Simulation summary

## tellurium pentoxide (P2_1), at 300 K
r2SCAN meta-GGA results
third-order force as a percentage of the second-order force for classical thermal displacements: 13
Γ_4ph as a percentage of Γ_total for heat-carrying phonons: 8
coherences' conductivity κC as a percentage of total lattice thermal conductivity: 3

## ZnRu2O6 (P321), at 600 K
r2SCAN meta-GGA results
third-order force as a percentage of the second-order force for classical thermal displacements: 21
Γ_4ph as a percentage of Γ_total for heat-carrying phonons: 6
coherences' conductivity κC as a percentage of total lattice thermal conductivity: 20

## technetium(IV) oxide (P2_1/c), at 300 K
r2SCAN meta-GGA results
third-order force as a percentage of the second-order force for classical thermal displacements: 13
Γ_4ph as a percentage of Γ_total for heat-carrying phonons: 2
coherences' conductivity κC as a percentage of total lattice thermal conductivity: 1

## TlAlF4 (C2/c), at 300 K
r2SCAN meta-GGA results
third-order force as a percentage of the second-order force for classical thermal displacements: 16
Γ_4ph as a percentage of Γ_total for heat-carrying phonons: 21
coherences' conductivity κC as a percentage of total lattice thermal conductivity: 19

## BaSr2Si3O9 (P-1), at 600 K
r2SCAN meta-GGA results
third-order force as a percentage of the second-order force for classical thermal displacements: 20
Γ_4ph as a percentage of Γ_total for heat-carrying phonons: 16
coherences' conductivity κC as a percentage of total lattice thermal conductivity: 45

## Li4RhSbO6 (C2), at 300 K
r2SCAN meta-GGA results
third-order force as a percentage of the second-order force for classical thermal displacements: 16
Γ_4ph as a percentage of Γ_total for heat-carrying phonons: 20
coherences' conductivity κC as a percentage of total lattice thermal conductivity: 16

## Gd3(BO3)2F3 (C2/c), at 600 K
r2SCAN meta-GGA results
third-order force as a percentage of the second-order force for classical thermal displacements: 18
Γ_4ph as a percentage of Γ_total for heat-carrying phonons: 15
coherences' conductivity κC as a percentage of total lattice thermal conductivity: 45

## half-Heusler ZrRhSb, at 300 K
r2SCAN meta-GGA results
third-order force as a percentage of the second-order force for classical thermal displacements: 13
Γ_4ph as a percentage of Γ_total for heat-carrying phonons: 6
coherences' conductivity κC as a percentage of total lattice thermal conductivity: 0.00

## CsZn4(BO3)3 (P2/c), at 300 K
r2SCAN meta-GGA results
third-order force as a percentage of the second-order force for classical thermal displacements: 16
Γ_4ph as a percentage of Γ_total for heat-carrying phonons: 21
coherences' conductivity κC as a percentage of total lattice thermal conductivity: 18

## erbium(III) selenite (P-1), at 600 K
r2SCAN meta-GGA results
third-order force as a percentage of the second-order force for classical thermal displacements: 22
Γ_4ph as a percentage of Γ_total for heat-carrying phonons: 32
coherences' conductivity κC as a percentage of total lattice thermal conductivity: 40

## La3AlCrS7 (P2_1), at 300 K
r2SCAN meta-GGA results
third-order force as a percentage of the second-order force for classical thermal displacements: 18
Γ_4ph as a percentage of Γ_total for heat-carrying phonons: 8
coherences' conductivity κC as a percentage of total lattice thermal conductivity: 30

## Ba2MnTeO6 (Fm-3m), at 300 K
r2SCAN+U results
third-order force as a percentage of the second-order force for classical thermal displacements: 17
Γ_4ph as a percentage of Γ_total for heat-carrying phonons: 13
coherences' conductivity κC as a percentage of total lattice thermal conductivity: 3